formula; space group; method; remark; E_f [eV per atom]
rhombohedral GaSnSbTe4; R3m; r2SCAN; doubtful: it includes the strain energy of another functional's geometry; -0.2
trigonal SrGa2Si2; P-3m1; HSE06; -; -0.2
rhombohedral Cs4HgP2; R-3m; PET-OMAD-S (machine-learned potential); -; -0.4
monoclinic HgCd3SSe3; Cm; HSE06; -; -0.6
tetragonal NbPt3; P4/mmm; HSE06; doubtful: it includes the strain energy of another functional's geometry; -0.5
tetragonal CsNaPdH2; I4mm; r2SCAN; -; -0.2
Sr2MnMgO2Se2; Cm; WC; doubtful: it includes the strain energy of another functional's geometry; -2.0
ZrHf2Ru3; P4/mmm; OFR2; doubtful: it includes the strain energy of another functional's geometry; -0.8
tetragonal Li2TlAsO4; I-42m; r2SCAN; -; -1.7
monoclinic Ba4AsSe2Cl; P2/m; LDA; doubtful: it includes the strain energy of another functional's geometry; -1.9
cubic LiZrPtGa; F-43m; SCAN+rVV10; -; -1.1
monoclinic Ca2CN2I2; C2/m; r2SCAN; -; -1.5
tetragonal SrCa2NP; P4/mmm; WC; -; -1.0
tetragonal Rh4TiAl5; P4/mmm; r2SCAN; -; -1.0
monoclinic MgPb2HgTe4; Pm; r2SCAN; -; -0.5
monoclinic HfZrMg10; C2/m; optB86b-vdW; -; 0.1
hexagonal MnSi2; P6422; PET-OMat-S (machine-learned potential); -; -0.3
W2VB4; Immm; optB88-vdW; doubtful: it includes the strain energy of another functional's geometry; -0.5
YMoN3; Ama2; BLYP; doubtful: it includes the strain energy of another functional's geometry; -1.2
tetragonal ZrNbSn; I4/mmm; r2SCAN+D3(BJ)-ATM; -; -0.5
SnAlSe; P4/nmm; optPBE-vdW; -; -0.1
monoclinic Ga2Al2Te3O3; Cm; rVV10; -; -1.3
tetragonal IrRh2Pt; I4/mmm; LDA; doubtful: it includes the strain energy of another functional's geometry; 0.0
Rh3PtAl4; P4/mmm; PBEsol; -; -1.0
monoclinic In3Al3P5Sb; Cm; HSE06; -; -0.4
tetragonal CaAg2Ga4; I4/mmm; HSE06; -; -0.1
hexagonal Zr3NiPdCuAl3; P-6; vdW-DF2; -; -0.6
cubic Ba4O3; P-43m; BEEF-vdW; -; -2.2
cubic NaCaSb; F-43m; RPA@r2SCAN; -; -0.9
SrPdNiZn; R3m; LDA; doubtful: it includes the strain energy of another functional's geometry; -0.3
IrCuGaAl; Cmme; PBEsol; -; -0.5
rhombohedral Na3AuC4N4; R3c; optB86b-vdW; doubtful: it includes the strain energy of another functional's geometry; -0.1